{"compound": "(010) ordered In0.5Ga1.5O3 surface", "space_group": "Cm", "method": "r2SCAN", "surface energy [J/m^2]": 1.6}